{"compound": "FePdSnGeS4", "space_group": "Pc, monoclinic", "method": "r²SCAN+rVV10", "formation enthalpy [eV/atom]": -0.5}
{"compound": "Mo3Ni2Si3", "space_group": "Cmcm, orthorhombic", "system": "(130) face, no spin", "method": "r2SCAN meta-GGA", "surface energy per unit area [J m-2]": 1.7}
{"compound": "Y2NiBi4", "space_group": "P-4m2, tetragonal", "method": "r²SCAN+rVV10", "net magnetization [μB per atom]": 0.0}
{"compound": "Sr2Al2TiO7", "space_group": "P-421m, tetragonal", "system": "(001) face", "method": "r2SCAN meta-GGA", "surface energy per unit area [J m-2]": 1.2}
{"compound": "BiSc3Te6", "space_group": "C2/m, monoclinic", "method": "r²SCAN+rVV10", "crystal density [g/cc]": 5.72, "energy above the convex hull of competing phases [meV/atom]": 54, "cohesive energy of the solid [eV/atom]": 4.12}
{"compound": "ZnIn2P2Te", "space_group": "Imm2", "method": "r²SCAN+rVV10", "net magnetization [μB per atom]": 0.0}
{"compound": "FeAl2VO6", "space_group": "R3", "method": "r²SCAN+U", "net magnetization [μB per atom]": 0.3}
{"compound": "Tl2SiTeO6", "space_group": "P-31c, trigonal", "method": "r²SCAN+rVV10", "crystal density [g/cc]": 6.91, "cohesive energy of the solid [eV/atom]": 4.54}
{"compound": "ordered GeTe0.25Se0.75", "space_group": "R3m, rhombohedral", "method": "G0W0 with spin-orbit coupling", "computed band gap [eV]": 0.3}
{"compound": "Bi2B9S9", "space_group": "P-3m1", "method": "r²SCAN+rVV10", "G [GPa]": 27, "Young's modulus of elasticity [GPa]": 66}
{"compound": "CaLa3Mg5", "space_group": "P4/nmm, tetragonal", "method": "r2SCAN meta-GGA", "remark": "the magnetic order is undecided", "largest local moment [μ_B]": 0.13, "magnetization [T]": 0.00, "magnitude of the spin polarization at the Fermi level [%]": 1, "FM stabilisation energy against the most favourable competing order [meV per magnetic atom]": 2}
{"compound": "tetragonal ZrOS", "space_group": "P4/nmm, tetragonal", "system": "compare: structure", "method": "DFT (PBEsol)", "GGA-PBEsol bandgap Eg [eV]": 0.59}
{"compound": "InAlO3", "space_group": "P21/c, monoclinic", "method": "r²SCAN+rVV10", "computed band gap [eV]": 3.0}
{"compound": "Al2Si", "space_group": "P3", "method": "r2SCAN meta-GGA", "V/N [Å³/atom]": 18}
{"compound": "Ca2YP", "space_group": "P4/nmm, tetragonal", "method": "r2SCAN meta-GGA", "net magnetization [μB per atom]": 0.1}
{"compound": "ScTi3O6", "space_group": "Cmmm, orthorhombic", "method": "r²SCAN+U", "largest local moment [μ_B]": 0.65, "magnetization [T]": 0.00}
{"compound": "Bi2Ni2S5", "space_group": "C2/m, monoclinic", "method": "r²SCAN+rVV10", "formation enthalpy [eV/atom]": -0.4}
{"compound": "P3N5", "space_group": "P21/c", "method": "DFT (PBEsol)", "G [GPa]": 77, "Young's modulus of elasticity [GPa]": 173}
{"compound": "layered LiVO2", "space_group": "R-3m", "method": "r²SCAN+U", "V/N [Å³/atom]": 9}
{"compound": "TiAu6", "space_group": "C2/m, monoclinic", "method": "r2SCAN meta-GGA", "crystal density [g/cc]": 16.99, "energy above the convex hull of competing phases [meV/atom]": 12, "cohesive energy of the solid [eV/atom]": 3.81, "electronic density of states at the Fermi level N(EF) [per eV per atom]": 0.36}
{"compound": "FeNiSi", "space_group": "Pnma, orthorhombic", "system": "no spin", "method": "r2SCAN meta-GGA", "formation enthalpy [eV/atom]": -0.2}
{"compound": "Au2CmBr5", "space_group": "P-1, triclinic", "method": "r²SCAN+rVV10", "remark": "the magnetic order is undecided", "largest local moment [μ_B]": 6.77, "magnetization [T]": 0.35}
{"compound": "Rb2SrTc2O5F2", "space_group": "I4/mmm, tetragonal", "method": "HSE06 hybrid DFT", "computed band gap [eV]": 2.6}
{"compound": "NiNbF8", "space_group": "R3, rhombohedral", "method": "r²SCAN+U+rVV10", "crystal density [g/cc]": 4.05, "energy above the convex hull of competing phases [meV/atom]": 35, "electronic density of states at the Fermi level N(EF) [per eV per atom]": 0.33}
{"compound": "Fe7CoRh6", "space_group": "R-3, rhombohedral", "system": "(11-20) face", "method": "r2SCAN meta-GGA", "surface energy per unit area [J m-2]": 2.4}
{"compound": "Ge2ON2", "space_group": "Cmc21, orthorhombic", "method": "r2SCAN meta-GGA", "formation enthalpy [eV/atom]": -0.7}
{"compound": "Fe3TeI5", "space_group": "Cm, monoclinic", "method": "r²SCAN+U+rVV10", "crystal density [g/cc]": 5.14, "energy above the convex hull of competing phases [meV/atom]": 125}
{"compound": "Ru2Cu4Si", "space_group": "Cm, monoclinic", "method": "r2SCAN meta-GGA", "V/N [Å³/atom]": 12}
{"compound": "Al2Hf3N5", "space_group": "P3m1, trigonal", "method": "r2SCAN meta-GGA", "V/N [Å³/atom]": 11}
{"compound": "Mg5Si", "space_group": "P-62m", "method": "r2SCAN meta-GGA", "V/N [Å³/atom]": 21}
{"compound": "VCu", "space_group": "P4/mmm, tetragonal", "method": "r2SCAN meta-GGA", "crystal density [g/cc]": 7.09, "energy above the convex hull of competing phases [meV/atom]": 162, "cohesive energy of the solid [eV/atom]": 4.12, "electronic density of states at the Fermi level N(EF) [per eV per atom]": 0.30}
{"compound": "SrCr2O4", "space_group": "Pmmn, orthorhombic", "method": "r2SCAN meta-GGA", "G [GPa]": 62, "Young's modulus of elasticity [GPa]": 162}